Computed values

crystal; symmetry; case; functional; result
TaNb2; Fmmm, no. 69; -; DFT-PBEsol; "D(E) averaged from about 0.2 eV below to about 0.2 eV above EF 1.457 states/eV per atom; avg. Fermi velocity vF 4.657 10⁵ m/s"
InGa2As3(100); Imm2, no. 44; d_slab = 4.1 Å; r²SCAN+D3(BJ)-ATM; surface energy γ 0.6 J/m²
gamma titanium monoaluminide(110); -; d_slab = 14.0 Å; DFT-PBE; surface energy γ 1.7 J/m²
lithium nickel dioxide; I41/amd, no. 141; -; DFT (r2SCAN); D(E) averaged from about 0.4 eV below to about 0.4 eV above EF 0.277 states/eV per atom